According to DFT-r2SCAN, orthorhombic Hf2K2O5 (Pnna, #52) has an electron Frohlich coupling of 4.59, an electron polaron binding of 281 meV, an electron polaron mass of 5.5 m_e and a mean longitudinal polar phonon of 57 meV.

According to DFT-r2SCAN, rhombohedral InAlB2O6 (R-3, #148) has an electron Frohlich coupling of 2.11, an electron polaron binding of 173 meV, an electron polaron mass of 0.96 m_e, a hole Frohlich coupling of 4.94, a hole polaron binding of 424 meV and a mean longitudinal polar phonon of 80 meV.